Computed values

Crystal	Space group	System	Functional	Remark	Result
lone Cu atom on free-standing defective graphene with a two-atom vacancy	-	relaxed adsorption geometry	r²SCAN+rVV10	-	QTAIM charge of Cu 0.79 e; nearest-neighbor Cu–C distance 1.89 Å
Si	-	vacancy–hydrogen defect pair (V_Si–H_i), charge-state-specific ground-state geometry	HSE06 hybrid DFT	-	relaxation volume ΔV_rel of the 0 charge state -9.6 Å3; minimum dE_f/dε over defect orientations for biaxial tensile strain in the (001) plane, charge state 0 14 meV/%; max. slope of formation energy vs. (001) biaxial tensile strain across orientational variants of the defect, charge 0 195 meV/%; dE_f/dε for uniaxial stress ∥ [110] (ε > 0 in tension, q = 0, min. over orientations) -13 meV/%; rate of change of the formation energy with uniaxial-stress tensile strain along [110], q = 0, highest value over orientations 192 meV/%
amorphous InGaZnO4 quenched at 270 K/ps	-	Ga atom (bonded to 4 O; 3.89 Å from the defect) at an O vacancy (charge 0; the missing O was bonded to 2 In and 1 Ga; nearest metals Ga at 1.6 Å, In at 1.7 Å, In at 2.5 Å, In at 3.5 Å and In at 3.5 Å)	HSE06 on r²SCAN geometries	such values missed their lab check; a learned potential made the glass; the sign means little, as η is near 1	NQCC C_Q for Ga-71 18.3 MHz
gas-phase reaction LaCp3(PH3) → LaCp3 + PH3	-	-	ωB97M-V//PBE0-D3(BJ)	not checked against measurements	bond strength as the dissociation enthalpy at T = 298 K 47.6 kJ mol⁻¹; Gibbs energy change on reaction at 298 K and 1 bar 6 kJ mol⁻¹; Gibbs energy change on reaction at 500 K and 1 bar -23 kJ mol⁻¹; Gibbs energy change on reaction at 700 K and 1 bar -52 kJ mol⁻¹
substitutional Si atom in the top layer of Al(111)	-	-	rev-vdW-DF2	this method missed its lab check on pure metals	E_sub (Si replacing Al, solid Si and Al as references) 0.39 eV; ΔE_seg (this site minus the equivalent site at 4.7 Å depth) -0.07 eV
β-Si3N4	P63/m	C on Si's site next to a vacancy of N, in its lowest form at each charge	HSE06 hybrid DFT	not checked against measurements	lowest eigenvalue of the elastic dipole tensor in charge state +1, with the Fermi level at the VBM (positive for lattice expansion) -25.2 eV; second-largest principal value of the elastic dipole tensor Pij at q = +1 with the Fermi level at the valence band edge (positive sign for expansion) -22.7 eV; highest elastic dipole principal value for the defect with charge +1, Fermi level at the top of the valence band (expansion positive) -2.6 eV
aqueous SiH3-Br + HF2⁻ reaction (Si-Br bond broken)	-	3 extra explicit H2O, [etchant] = 1 M, associative pathway	ωB97M-V/SMD//B3LYP-D4	this method missed its lab check; rough, as its top isn't a saddle	electronic part (gas phase) of the Gibbs activation barrier at 25 °C -37.7 kJ mol⁻¹; implicit solvation term in ΔG‡ (25 °C) 23.7 kJ mol⁻¹; ZPE part of the Gibbs barrier (25 °C) 2.5 kJ mol⁻¹; thermal correction to ΔH‡ at 25 °C (ZPE not included) 5.4 kJ mol⁻¹; entropic component of the activation free energy (−TΔS, 25 °C) 34.7 kJ mol⁻¹
initially clean m-ZrO2(-111) after O → 2 Cl exchange at 0.8 O sites per nm²	-	reaction O(surface) + 2 HCl(g) → 2 Cl(surface) + H2O(g), periodic surface cell, 1.33 nm² in area	rev-vdW-DF2//r²SCAN+rVV10	not checked against measurements	integral reaction energy at this coverage, averaged from zero coverage -2.13 eV
lone ruthenium adatom on a pseudomorphic Ni monolayer film on Cu(100)	-	-	transition-state theory on PBEsol	not checked against measurements; the adatom is metastable, as it's lower once it enters or rearranges the surface; the added element's arrangement is assumed; the prefactor is assumed, and may be tenfold off	exchange frequency per pathway with a surface atom at 25 °C 46000 s⁻¹; exchange frequency per pathway with a surface atom at 100 °C 1.8e+06 s⁻¹; exchange frequency per pathway with a surface atom at 250 °C 1.2e+08 s⁻¹; exchange frequency per pathway with a surface atom at 400 °C 1.2e+09 s⁻¹
alpha-quartz SiO2	-	carbon–zirconium defect pair (C_Si–Zr_Si), charge 0, atom: O with 1 C at 1.36 Å and 1 Zr at 1.97 Å, 1.4 Å from the defect	HSE06 ΔSCF on r²SCAN geometries	such values missed their lab check	O 1s BE shift vs. pristine crystal -0.48 eV
an O vacancy in a stack of amorphous Ta2O5 between TiN(001) electrodes	-	5.1 Å from the electrode's outer plane at interface 1, in the amorphous Ta2O5, at a site bonded to 3 Ta, 8.6×10¹³ per cm²	HSE06 hybrid DFT	one site in one model; includes a wider rearrangement of the stack; not checked against measurements	E_f(EF,electrode) relative to molecular O2 5.39 eV; energy change for transferring the O from this site into the electrode in place of an inner N, which shifts towards or into the interface (negative when favourable) 6.27 eV; ΔE_scav for O from this site into a N vacancy already present in the electrode (< 0 favourable) 1.22 eV; E(O moved to nearer interface) − E(O at this site) 2.10 eV
Mo (110), bare	-	reaction MoO2Cl2 → MoOCl2* + O* at a full inhibitor layer of methanethiol (bound by MeSH → CH3S* + ½ H2; 7.8 per nm²), 1.54 nm² periodic slab, gas held at 10 Pa	transition-state theory on rev-vdW-DF2//r²SCAN+rVV10	not checked against measurements; from a constrained structure, not a true saddle; the top may be a constrained point on the way into the layer; with estimated vibrations	lg(k_rev/s⁻¹), T = 400 °C 4.8
amorphous-phase AlF3	-	reaction Al(Me2amd)* + F* + H(Me2amd)(g) → Al(Me2amd)2* + HF(g) (Me2amd = N,N'-dimethylacetamidinate) at a top Al atom (originally bonded to 5 F), periodic surface cell, 1.39 nm² in area	r²SCAN+rVV10	not checked against measurements; one site of one small amorphous model	reaction energy of the ligand uptake step 0.00 eV
AlN(0001) with co-adsorbed H on surrounding sites	-	reaction GaCH3(g) + NH2* → NH(GaH(CH3))* (insertion in a surface bond) at a surface Al atom, fractional H surface coverage 0.75, Al-H at a neighbouring site, slab supercell with 1.00 nm² surface area per side	HSE06-D3(BJ)//r²SCAN+rVV10	not checked against measurements; an electron probably moves on adsorption; the surface has already gained unpaired spins; the surface rearranged as it relaxed	adsorption energy before reaction (negative if bound) -1.09 eV
brookite TiO2 with 2 Dy for Ti and 1 O vacancy in 16 formula units	-	lowest arrangement found, stress-free	DFT (PBEsol)	the same calculation in r2SCAN+rVV10 missed its lab check; the rutile cell is partly reconstructed; the rutile cell can't hold a distortion that may lower it; the brookite cell is partly reconstructed; these methods wrongly put other TiO2 phases below rutile; the brookite cell's phonons weren't tested	total-energy difference (this phase minus rutile) -54.6 meV per formula unit
a C dangling bond (backed by three C, a C on a Si site of the top layer) with N in place of the C near the interface of SiO2 on the polar faces of 4H-SiC (model 4)	-	1.1 Å into the 4H-SiC from interface 1, the Si face, (0001), of 4H-SiC against SiO2	HSE06 hybrid DFT	one site in one model	spin-only total magnetic moment of the supercell, charge state +1 1 μB; length of the shortest bond formed by the N atom, with C, charge state +1 1.517 Å; IAO charge of the N atom, charge state +1 0.04 e; Hirshfeld spin moment of the N atom carrying the most spin, charge state +1 0.47 μB
the reaction TiI* → Ti* + I* on Si-terminated C54-TiSi2(111) precovered with 8.8 Si per nm²	-	1.36 nm² cell	optB88-vdW//rev-vdW-DF2	the same calculation in rev-vdW-DF2 missed its lab check on clean surfaces' barriers; no saddle was found on the path	barrier along the proposed path, relative to the adsorbed reactant 0.92 eV; peak energy of the proposed pathway relative to the adsorbed products at infinite separation 0.12 eV; ΔE_max of the proposed path (covered − clean surface, gas-phase reference) 0.00 eV
amorphous In-Ga-Zn-O (In:Ga:Zn = 10:1:1)	-	In atom (bonded to 7 O; to 6 O without the defect; 3.84 Å from the defect) at an O vacancy holding one H (charge +1; as H on metal; the missing O was bonded to 3 In; nearest metals In at 2.1 Å, In at 2.2 Å, In at 2.3 Å, In at 3.5 Å and In at 3.8 Å)	r2SCAN meta-GGA	such values missed their lab check, which had only other elements; a learned potential made the glass; the sign means little, as η is near 1	¹¹⁵In nuclear quadrupole coupling constant (C_Q) 134 MHz; EFG asymmetry parameter η 0.98
interstitial hydrogen in amorphous indium gallium zinc oxide (In:Ga:Zn = 5:1:3)	-	mean across sites	HSE06 (relaxed in HSE06)	a learned potential made the glass; not checked against measurements; some of its traps are shallow in r2SCAN, and may ionise in a larger cell	energy difference at charge -1 (hydroxyl next to two trapped electrons minus hydride) -0.54 eV
adsorbed F atom on W(110)	-	-	RPBE//rev-vdW-DF2	the same calculation in rev-vdW-DF2 missed its lab check	adsorption energy E_ads (negative = bound) -4.53 eV; formation energy relative to HF(g) and H2(g) -0.85 eV
gaseous Rh(SiH3)(CO)4	-	name: tetracarbonyl(silyl)rhodium	binary-encounter-Bethe (BEB) theory on Hartree-Fock orbitals with an ωB97M-V threshold	not checked against measurements; Hartree-Fock's electronic state may differ from DFT's	Maxwell-averaged electron ionisation rate coefficient ⟨σv⟩ at Te = 2 eV 4.7e-16 m³/s; Maxwell-averaged electron ionisation rate coefficient ⟨σv⟩ at Te = 3 eV 3.3e-15 m³/s; Maxwell-averaged electron ionisation rate coefficient ⟨σv⟩ at Te = 5 eV 2.1e-14 m³/s; Maxwell-averaged electron ionisation rate coefficient ⟨σv⟩ at Te = 10 eV 1.1e-13 m³/s
SiCl2F2* → SiCl2F* + F* on the Si-terminated NbSi2(10-12) surface	-	-	harmonic transition-state theory on RPBE//rev-vdW-DF2	-	log10 of the reverse rate coefficient in s⁻¹ per surface site at 300 °C, for unit coverages of the reacting species 3.5; log₁₀ of the surface reaction probability per collision from the gas phase at 300 °C -15.1
WSi2	I4/mmm	V on W's site at the stacking fault on (110), with a shift of 1/4[1-11]	r2SCAN meta-GGA	not checked against measurements	segregation energy at the site closest to the fault plane (negative = bound) -0.203 eV
clean (110)-oriented RuAl surface	-	surface Al atom (bonded to 6 Ru and 3 Al, and to F of the adsorbate; level with the adsorbate-free surface's top heavy atom) beside reacted ClF3 (split into Cl (on Al and Ru), F (on Al and Ru) and 2 × F (on Al)), areal coverage of 1.00 per square nanometer	PBEsol ΔSCF on r²SCAN+rVV10 geometries	its lab check passed, but had no case like this; its calibration, in a metal, may not carry over; other products may be lower	Al 2p3/2 XPS peak position on a Fermi-referenced binding-energy scale calibrated with one measured line 72.31 eV